Al6Au2Pd (#71), (001) face, 12.6-Å-thick slab; optB86b-vdW; density of states within about 0.2 eV of the Fermi level 0.395 states/eV per atom
B2Ti2W (#127), (100) face, 12.0-Å-thick slab; r2SCAN+D3(BJ)-ATM; density of states within about 0.2 eV of the Fermi level 0.514 states/eV per atom
CoInNiSb (#4), (100) face, 9.7-Å-thick slab; WC; density of states within about 0.2 eV of the Fermi level 0.934 states/eV per atom
N4NbTa3 (#44), (100) face, 7.3-Å-thick slab; DFT (r2SCAN); density of states within about 0.2 eV of the Fermi level 0.456 states/eV per atom
Pt3Sc2Sn (#164), (10-10) face, 8.0-Å-thick slab; DFT (r2SCAN); density of states within about 0.2 eV of the Fermi level 0.511 states/eV per atom
AuCaGaIn (#36), (010) face, 5.3-Å-thick slab; DFT (LDA); density of states within about 0.2 eV of the Fermi level 0.655 states/eV per atom
NiTe (R3m), (11-20) surface, 10.3 Å film; hybrid DFT (HSE06); density of states within about 0.2 eV of the Fermi level 0.215 states/eV per atom
CaIrP (#109); vdW-DF-C09; density of states within about 0.2 eV of the Fermi level 0.415 states/eV per atom
Co7Rh3 (#38); DFT (r2SCAN); density of states within about 0.2 eV of the Fermi level 0.774 states/eV per atom; spin polarisation near the Fermi level -60.27 %; shear modulus (Hill average) 93.75 GPa; Young's modulus (Hill average) 248.0 GPa; largest spin moment on one atom 2.050 μB; Poisson's ratio (Hill average) 0.323
FeTa2S6 (C2/m); r2SCAN+rVV10; density of states within about 0.2 eV of the Fermi level 0.164 states/eV per atom; spin polarisation near the Fermi level -18.95 %; largest spin moment on one atom 2.486 μB
Ti2RhC (R-3m), (11-20) surface, 4.4 Å film; HSE12; density of states within about 0.2 eV of the Fermi level 0.574 states/eV per atom
CuNiSr2, (10-10)-oriented slab, thickness: approx. 7 Å, indexing: ordered cell, substitution: Ag for outermost Cu; SCAN+rVV10 (remark: doubtful); density of states within about 0.2 eV of the Fermi level 0.689 states/eV per atom
Cs2WBr6 (Fm-3m); r2SCAN+rVV10; density of states within about 0.2 eV of the Fermi level 1.377 states/eV per atom
AlCaIr2Zr (#119), (100) face, 8.4-Å-thick slab; DFT-PBEsol; density of states within about 0.2 eV of the Fermi level 0.537 states/eV per atom
Al4GePt (#123), (101) face, 6.9-Å-thick slab; r2SCAN+SOC; density of states within about 0.2 eV of the Fermi level 0.191 states/eV per atom
ScAu3 (Pmmn), (100) surface, 4.8 Å film; DFT-PBEsol; density of states within about 0.2 eV of the Fermi level 0.521 states/eV per atom
Y6RuGa2 (P-62m), (10-10) surface, 20.0 Å film; DFT-PBEsol; density of states within about 0.2 eV of the Fermi level 1.174 states/eV per atom
IrNpSn (#189); DFT (r2SCAN); density of states within about 0.2 eV of the Fermi level 0.778 states/eV per atom; spin polarisation near the Fermi level 57.86 %; largest spin moment on one atom 3.574 μB
AlAu6Y (#12), (010) face, 10.8-Å-thick slab; hybrid DFT (HSE06) (remark: doubtful); density of states within about 0.2 eV of the Fermi level 0.240 states/eV per atom
Au6Ba2MgSi (#166); vdW-DF3-opt1 (remark: doubtful); density of states within about 0.2 eV of the Fermi level 0.356 states/eV per atom
Ag4AlSc5 (#123), (110) face, 7.2-Å-thick slab; r2SCAN+D3(BJ); density of states within about 0.2 eV of the Fermi level 0.999 states/eV per atom
Pt3Te2 (#155), (10-11) face, 14.1-Å-thick slab; DFT-PBEsol; density of states within about 0.2 eV of the Fermi level 0.411 states/eV per atom
Mg4ZnSn3 (P4/mmm), (110) surface, 11.3 Å film; hybrid DFT (HSE06); density of states within about 0.2 eV of the Fermi level 0.351 states/eV per atom
CaPt5Y4, (101)-oriented slab, parent-cubic {510} orientation, thickness of about 10 Å, with replacement of the outermost platinum by palladium; hybrid DFT (HSE06); density of states within about 0.2 eV of the Fermi level 0.458 states/eV per atom
IrSb (#194); optB86b-vdW; density of states within about 0.2 eV of the Fermi level 0.485 states/eV per atom; mean Fermi velocity 7.371 10⁵ m/s
SbSc2Se (#187), (11-20) face, 3.9-Å-thick slab; DFT (r2SCAN); density of states within about 0.2 eV of the Fermi level 0.610 states/eV per atom
NiRu (#156), (11-20) face, 5.2-Å-thick slab; DFT (r2SCAN); density of states within about 0.2 eV of the Fermi level 1.339 states/eV per atom; spin polarisation near the Fermi level -10.55 %; largest spin moment on one atom 1.291 μB
AsSc5Se5 (#12), (100) face, 17.1-Å-thick slab; r2SCAN+D3(BJ)-ATM+SOC; density of states within about 0.2 eV of the Fermi level 0.428 states/eV per atom
Cl4Cs2I2Nb (#139), (100) face, 3.9-Å-thick slab; DFT (r2SCAN); density of states within about 0.2 eV of the Fermi level 1.480 states/eV per atom
AlAu3Ga2, (001)-oriented slab, ~10 Å slab cut parallel to {001} of the tetragonal parent structure, with Pt occupying the outermost Au sites; hybrid DFT (HSE06); density of states within about 0.2 eV of the Fermi level 0.280 states/eV per atom
RhY3 (#62), (100) face, 7.1-Å-thick slab; DFT (r2SCAN); density of states within about 0.2 eV of the Fermi level 1.420 states/eV per atom
YScCu (P4/nmm); DFT-PBEsol; density of states within about 0.2 eV of the Fermi level 1.230 states/eV per atom; shear modulus (Hill average) 21.18 GPa; Young's modulus (Hill average) 57.49 GPa; elastic constant C11 82.64 GPa; elastic constant C12 57.91 GPa; elastic constant C13 54.13 GPa